Computed values

At the r²SCAN level, MnOs (space group Pmma) shows a largest site-resolved magnetic moment of 3.22 Bohr magnetons, a Js of 0.00 T, a magnitude of the spin polarisation P at the Fermi energy of 0.00 % and a magnetic energy difference ΔE = E_other − EFM (lowest-energy other order) of -15 meV per magnetic atom.